Calculated properties

Calculations on the (101̄0) face of hexagonal Ca₃SiO₅ (tricalcium silicate) [P6₃mc, #186] with r2SCAN meta-GGA yield an ionization potential (IP) of 4.78 eV.
With r2SCAN meta-GGA, we obtain for the (111) face of monoclinic SrYScTe₄ [P2/m, #10] an ionization potential (IP) of 5.07 eV.
With r2SCAN meta-GGA, we obtain for the (100) face of orthorhombic YCuO₃ [Pnma, #62] an ionization potential (IP) of 6.08 eV.
With r²SCAN+rVV10, we obtain for the (101̄4) face of rhombohedral LiSbTe₂ [R3̄m, #166] an ionization potential (IP) of 4.62 eV.
With r²SCAN+rVV10, we obtain for the (111) face of cubic (NH₄)₂PtCl₆ (ammonium hexachloroplatinate) [Fm3̄m, #225] an ionization potential (IP) of 7.03 eV.
Calculations on the (010) face of orthorhombic Cd₃Te₂Se [Imm2, #44] with r²SCAN+rVV10 yield an ionization potential (IP) of 5.64 eV.
Calculations on the (101̄0) face of cinnabar (mercury sulfide) [P3₂21, #154] with r²SCAN+rVV10 yield an ionization potential (IP) of 6.02 eV. When HgS (phase not stated) is measured, the ionisation energy is 5.9 eV (photoelectric threshold).
With r2SCAN meta-GGA, we obtain for the (110) face of yttrium hafnate pyrochlore an ionization potential (IP) of 5.83 eV.
With r²SCAN+rVV10, we obtain for the (112̄0) face of trigonal SrAlSiH [P3m1, #156] an ionization potential (IP) of 4.16 eV.
With r2SCAN meta-GGA, we obtain for the (010) surface of KGdMo2O8 [Pbcn] an ionization potential (IP) of 6.04 eV.
Calculations on the (112̄0) face of rhombohedral MgSO₃ (magnesium sulfite) [R3̄, #148] with r2SCAN meta-GGA yield an ionization potential (IP) of 6.58 eV.
Calculations on the (120) face of orthorhombic Mg₂GeO₄ (magnesium orthogermanate) [Imma, #74] with r2SCAN meta-GGA yield an ionization potential (IP) of 5.18 eV.
With r2SCAN meta-GGA, we obtain for the (011) face of monoclinic MgTeO₄ [P2₁/c, #14] an ionization potential (IP) of 8.01 eV.
Calculations on the (001) face of monoclinic AlTaO₄ (aluminum tantalate) [C2/m, #12] with r2SCAN meta-GGA yield an ionization potential (IP) of 7.15 eV.
Calculations on the (100) surface of DyAsO4 [I41/amd] with r2SCAN meta-GGA (remark: 4f levels left out) yield an ionization potential (IP) of 7.80 eV.
With r2SCAN meta-GGA, we obtain for the (101) face of tetragonal BaLa₂PdO₅ [P4/mbm, #127] an ionization potential (IP) of 3.84 eV.
With r2SCAN meta-GGA, we obtain for the (130) surface of BaDyCuTe3 [Cmcm] (remark: 4f levels left out) an ionization potential (IP) of 4.22 eV.
With r2SCAN meta-GGA, we obtain for the (010) face of orthorhombic CdSiN₂ [Pmc2₁, #26] an ionization potential (IP) of 4.56 eV.
With r²SCAN+rVV10, we obtain for the (001) face of tetragonal AgIn₄AlSe₈ [P4̄2m, #111] an ionization potential (IP) of 5.66 eV.
With r²SCAN+rVV10, we obtain for the (101̄0) face of wurtzite gallium nitride [P6₃mc, #186] an ionization potential (IP) of 5.89 eV. When GaN (P63mc) is measured, the ionisation energy is 7.5 eV (p-type; sum of electron affinity and band gap).
With r2SCAN meta-GGA, we obtain for the (001) face of tetragonal KLiSe [P4/nmm, #129] an ionization potential (IP) of 3.00 eV.
Calculations on the (110) face of half-Heusler HfCoBi (no spin) with r2SCAN meta-GGA yield an ionization potential (IP) of 4.12 eV.
With r2SCAN meta-GGA, we obtain for the (001) surface of K2PbIn2O6 [C2/m] an ionization potential (IP) of 2.65 eV.
Calculations on the (112̄0) face of trigonal Hg₅SeS₄ [P3m1, #156] with r²SCAN+rVV10 yield an ionization potential (IP) of 5.51 eV.
Calculations on the (102) face of tetragonal AgCd₂GaSe₄ [I4̄2m, #121] with r²SCAN+rVV10 yield an ionization potential (IP) of 5.79 eV.
With r²SCAN+rVV10, we obtain for the (101) surface of Sr3Al2As4 [C2/c] an ionization potential (IP) of 4.04 eV.
With r2SCAN meta-GGA, we obtain for the (100) surface of CaSc2S4 [Pnma] an ionization potential (IP) of 5.43 eV.
Calculations on the (100) surface of K2Ti8O17 [C2/m] with r²SCAN+U yield an ionization potential (IP) of 6.58 eV.
With r²SCAN+U+rVV10, we obtain for the (112) face of orthorhombic chromium vanadate [Cmcm, #63] an ionization potential (IP) of 6.90 eV.
With r²SCAN+rVV10, we obtain for the (021) face of monoclinic P₄Se₄ [P2₁/c, #14] an ionization potential (IP) of 5.40 eV.
Calculations on the (010) surface of ThNb2O7 [Cmcm] with r2SCAN meta-GGA yield an ionization potential (IP) of 8.00 eV.
With r²SCAN+rVV10, we obtain for the (001) face of monoclinic MnGe₂Se₄ [P2₁/m, #11] an ionization potential (IP) of 5.16 eV.